VPd2Cu2 in C2/m, No. 12 was studied in r²SCAN, where its G equals 65.0 GPa, its elastic modulus (E) equals 173 GPa, its Poisson coefficient equals 0.33, its density ρ equals 9.75 g/cm3, its bulk modulus −V(∂P/∂V) equals 166 GPa and its universal anisotropy index (5G_V/G_R + K_V/K_R − 6) equals 1.2.
Nd2MgIrO6 in P2_1/c, No. 14 was studied in r²SCAN, where its G equals 67.0 GPa, its elastic modulus (E) equals 178 GPa, its Poisson coefficient equals 0.33, its density ρ equals 8.22 g/cm3, its bulk modulus −V(∂P/∂V) equals 173 GPa and its universal anisotropy index (5G_V/G_R + K_V/K_R − 6) equals 0.86.
Within r²SCAN+rVV10, BaSrMgAs2 in Cmc2_1, No. 36 is found to have a G of 23.3 GPa, an elastic modulus (E) of 58.4 GPa, a Poisson coefficient of 0.25, a density ρ of 4.38 g/cm3, a bulk modulus −V(∂P/∂V) of 38.6 GPa and a universal anisotropy index (5G_V/G_R + K_V/K_R − 6) of 0.56.
Within r²SCAN+rVV10, La8NSe4S3 in R-3m, No. 166 is found to have a G of 43.9 GPa, an elastic modulus (E) of 112 GPa, a Poisson coefficient of 0.27, a density ρ of 6.18 g/cm3, a bulk modulus −V(∂P/∂V) of 82.4 GPa and a universal anisotropy index (5G_V/G_R + K_V/K_R − 6) of 1.7.
Within r²SCAN+rVV10, orthorhombic I in Cmce is found to have a G of 9.3 GPa, an elastic modulus (E) of 22.9 GPa, a Poisson coefficient of 0.23, a density ρ of 5.18 g/cm3, a bulk modulus −V(∂P/∂V) of 12.7 GPa and a universal anisotropy index (5G_V/G_R + K_V/K_R − 6) of 4.6. When it is measured, the density is 4.93 g/cm³ (orthorhombic, 293 K) and the bulk modulus is 7.7 GPa (298 K).
Ca2NiAl3 in P6_3/mmc, No. 194 was studied in r²SCAN, where its G equals 47.1 GPa, its elastic modulus (E) equals 115 GPa, its Poisson coefficient equals 0.22, its density ρ equals 3.14 g/cm3, its bulk modulus −V(∂P/∂V) equals 68.9 GPa and its universal anisotropy index (5G_V/G_R + K_V/K_R − 6) equals 0.04.
Within r²SCAN, La5Mg2 in C2/m is found to have a G of 17.8 GPa, an elastic modulus (E) of 44.0 GPa, a Poisson coefficient of 0.24, a density ρ of 5.08 g/cm3, a bulk modulus −V(∂P/∂V) of 27.8 GPa and a universal anisotropy index (5G_V/G_R + K_V/K_R − 6) of 1.3.
TiCoIn in P-62m, No. 189 was studied in r²SCAN, where its G equals 40.5 GPa, its elastic modulus (E) equals 110 GPa, its Poisson coefficient equals 0.36, its density ρ equals 7.79 g/cm3, its bulk modulus −V(∂P/∂V) equals 130 GPa and its universal anisotropy index (5G_V/G_R + K_V/K_R − 6) equals 2.5.
Within r²SCAN, Co2Sn3Se3 in R-3, No. 148 is found to have a G of 61.4 GPa, an elastic modulus (E) of 150 GPa, a Poisson coefficient of 0.22, a density ρ of 7.11 g/cm3, a bulk modulus −V(∂P/∂V) of 90.6 GPa and a universal anisotropy index (5G_V/G_R + K_V/K_R − 6) of 0.19.
Sr3V2H2O5 in Immm, No. 71 was studied in r²SCAN, where its G equals 82.5 GPa, its elastic modulus (E) equals 203 GPa, its Poisson coefficient equals 0.23, its density ρ equals 5.04 g/cm3, its bulk modulus −V(∂P/∂V) equals 122 GPa and its universal anisotropy index (5G_V/G_R + K_V/K_R − 6) equals 0.21.
Within r²SCAN, LaNiAl11 in C2/m is found to have a G of 41.3 GPa, an elastic modulus (E) of 107 GPa, a Poisson coefficient of 0.30, a density ρ of 3.73 g/cm3, a bulk modulus −V(∂P/∂V) of 87.2 GPa and a universal anisotropy index (5G_V/G_R + K_V/K_R − 6) of 0.78.
Within r²SCAN, CaYNi4Sn2 in P-6m2 is found to have a G of 39.1 GPa, an elastic modulus (E) of 97.9 GPa, a Poisson coefficient of 0.25, a density ρ of 6.72 g/cm3, a bulk modulus −V(∂P/∂V) of 53.3 GPa and a universal anisotropy index (5G_V/G_R + K_V/K_R − 6) of 1.2.
Within r²SCAN+U, NaHf2VF11 in C2/m is found to have a G of 29.1 GPa, an elastic modulus (E) of 77.0 GPa, a Poisson coefficient of 0.32, a density ρ of 4.94 g/cm3, a bulk modulus −V(∂P/∂V) of 68.5 GPa and a universal anisotropy index (5G_V/G_R + K_V/K_R − 6) of 6.6.
RbSi in P-43n, No. 218 was studied in r²SCAN, where its G equals 7.7 GPa, its elastic modulus (E) equals 19.9 GPa, its Poisson coefficient equals 0.29, its density ρ equals 2.69 g/cm3, its bulk modulus −V(∂P/∂V) equals 15.6 GPa and its universal anisotropy index (5G_V/G_R + K_V/K_R − 6) equals 0.16.
Within r²SCAN+rVV10, SnSbAs2 in Cm, No. 8 is found to have a G of 15.6 GPa, an elastic modulus (E) of 42.7 GPa, a Poisson coefficient of 0.37, a density ρ of 6.57 g/cm3, a bulk modulus −V(∂P/∂V) of 46.7 GPa and a universal anisotropy index (5G_V/G_R + K_V/K_R − 6) of 28.
Within r²SCAN, Sc2MgO in R-3m, No. 166 is found to have a G of 42.3 GPa, an elastic modulus (E) of 108 GPa, a Poisson coefficient of 0.28, a density ρ of 3.13 g/cm3, a bulk modulus −V(∂P/∂V) of 80.9 GPa and a universal anisotropy index (5G_V/G_R + K_V/K_R − 6) of 4.1.
Sm3Cu3Sb4 in I-43d, No. 220 was studied in r²SCAN, where its G equals 54.5 GPa, its elastic modulus (E) equals 134 GPa, its Poisson coefficient equals 0.22, its density ρ equals 8.31 g/cm3, its bulk modulus −V(∂P/∂V) equals 80.9 GPa and its universal anisotropy index (5G_V/G_R + K_V/K_R − 6) equals 0.00.
Within r²SCAN, Ti3MnRu4 in P4/mmm is found to have a G of 109 GPa, an elastic modulus (E) of 280 GPa, a Poisson coefficient of 0.28, a density ρ of 8.77 g/cm3, a bulk modulus −V(∂P/∂V) of 214 GPa and a universal anisotropy index (5G_V/G_R + K_V/K_R − 6) of 0.14.
V5Ge2Si in I4/mcm was studied in r²SCAN, where its G equals 120 GPa, its elastic modulus (E) equals 284 GPa, its Poisson coefficient equals 0.19, its density ρ equals 6.62 g/cm3, its bulk modulus −V(∂P/∂V) equals 153 GPa and its universal anisotropy index (5G_V/G_R + K_V/K_R − 6) equals 0.11.
Within r²SCAN, Ag2PO4 in P-1, No. 2 is found to have a G of 20.8 GPa, an elastic modulus (E) of 56.3 GPa, a Poisson coefficient of 0.35, a density ρ of 5.45 g/cm3, a bulk modulus −V(∂P/∂V) of 51.3 GPa and a universal anisotropy index (5G_V/G_R + K_V/K_R − 6) of 3.3.
Ba4Rh2In3 in C2/m, No. 12 was studied in r²SCAN, where its G equals 12.7 GPa, its elastic modulus (E) equals 33.2 GPa, its Poisson coefficient equals 0.31, its density ρ equals 6.08 g/cm3, its bulk modulus −V(∂P/∂V) equals 28.4 GPa and its universal anisotropy index (5G_V/G_R + K_V/K_R − 6) equals 1.7.
NaLuCl4 in Pbcn was studied in r²SCAN+rVV10, where its G equals 10.6 GPa, its elastic modulus (E) equals 27.5 GPa, its Poisson coefficient equals 0.30, its density ρ equals 3.61 g/cm3, its bulk modulus −V(∂P/∂V) equals 22.0 GPa and its universal anisotropy index (5G_V/G_R + K_V/K_R − 6) equals 0.33.
BaTa2Se6 in P-31m was studied in r²SCAN+rVV10, where its G equals 8.3 GPa, its elastic modulus (E) equals 23.4 GPa, its Poisson coefficient equals 0.40, its density ρ equals 6.09 g/cm3, its bulk modulus −V(∂P/∂V) equals 33.1 GPa and its universal anisotropy index (5G_V/G_R + K_V/K_R − 6) equals 22.
V2Ru5Rh in I4/mmm, No. 139 was studied in r²SCAN, where its G equals 146 GPa, its elastic modulus (E) equals 377 GPa, its Poisson coefficient equals 0.29, its density ρ equals 11 g/cm3, its bulk modulus −V(∂P/∂V) equals 298 GPa and its universal anisotropy index (5G_V/G_R + K_V/K_R − 6) equals 0.84.
Within r²SCAN, Sc6Si2BiSe3 in C2/m, No. 12 is found to have a G of 48.5 GPa, an elastic modulus (E) of 120 GPa, a Poisson coefficient of 0.24, a density ρ of 4.91 g/cm3, a bulk modulus −V(∂P/∂V) of 76.0 GPa and a universal anisotropy index (5G_V/G_R + K_V/K_R − 6) of 0.33.
BiZrNbO6 in P-31c, No. 163 was studied in r²SCAN, where its G equals 66.9 GPa, its elastic modulus (E) equals 174 GPa, its Poisson coefficient equals 0.30, its density ρ equals 6.54 g/cm3, its bulk modulus −V(∂P/∂V) equals 134 GPa and its universal anisotropy index (5G_V/G_R + K_V/K_R − 6) equals 0.67.
Hf5CN4 in I4/m, No. 87 was studied in r²SCAN, where its G equals 179 GPa, its elastic modulus (E) equals 441 GPa, its Poisson coefficient equals 0.23, its density ρ equals 13.5 g/cm3, its bulk modulus −V(∂P/∂V) equals 274 GPa and its universal anisotropy index (5G_V/G_R + K_V/K_R − 6) equals 0.20.
Within r²SCAN, CaV2Ga4 in I4/mmm is found to have a G of 69.5 GPa, an elastic modulus (E) of 166 GPa, a Poisson coefficient of 0.20, a density ρ of 5.94 g/cm3, a bulk modulus −V(∂P/∂V) of 90.5 GPa and a universal anisotropy index (5G_V/G_R + K_V/K_R − 6) of 0.14.
SrB4S7 in Pmn2_1, No. 31 was studied in r²SCAN, where its G equals 54.3 GPa, its elastic modulus (E) equals 130 GPa, its Poisson coefficient equals 0.19, its density ρ equals 3.04 g/cm3, its bulk modulus −V(∂P/∂V) equals 70.5 GPa and its universal anisotropy index (5G_V/G_R + K_V/K_R − 6) equals 0.13.
HfZnGa6 in P4/mmm was studied in r²SCAN, where its G equals 38.3 GPa, its elastic modulus (E) equals 101 GPa, its Poisson coefficient equals 0.31, its density ρ equals 8.21 g/cm3, its bulk modulus −V(∂P/∂V) equals 89.2 GPa and its universal anisotropy index (5G_V/G_R + K_V/K_R − 6) equals 0.13.
KTiBr3 in P1 was studied in r²SCAN+U+rVV10, where its G equals 7.3 GPa, its elastic modulus (E) equals 18.9 GPa, its Poisson coefficient equals 0.30, its density ρ equals 3.59 g/cm3, its bulk modulus −V(∂P/∂V) equals 15.7 GPa and its universal anisotropy index (5G_V/G_R + K_V/K_R − 6) equals 0.09.
Within r²SCAN, MnSn2 in I4/mcm is found to have a G of 34.0 GPa, an elastic modulus (E) of 84.9 GPa, a Poisson coefficient of 0.25, a density ρ of 7.47 g/cm3, a bulk modulus −V(∂P/∂V) of 56.0 GPa and a universal anisotropy index (5G_V/G_R + K_V/K_R − 6) of 0.28.